First-principles data

Within rev-vdW-DF2, CdCl2-type NiCl2 in R-3m (remark: open d shells are described poorly without a U) is found to have a minimum Cl-Cl distance of 3.297 Å and a closest Cl-Ni contact of 2.390 Å. Within rev-vdW-DF2, VCl5 in P-1 (remark: has imaginary modes) is found to have a minimum Cl-Cl distance of 3.127 Å and a closest Cl-V contact of 2.158 Å.